We ran PBE on AgLaO2 in P6_3/mmc (at 5 GPa) (remark: doubtful) and found that its signed birefringence (n_ε − n_ω) is -0.066. When alpha-LiFeO2-type lithium indate (+2.4% biaxial strain in the (001) plane) is calculated with PBEsol (remark: doubtful), the signed birefringence (n_ε − n_ω) is -0.035.